{"compound": "Ag3HfRh8", "space_group": "P3m1", "method": "BEEF-vdW", "energy of formation [eV/atom]": 0.0}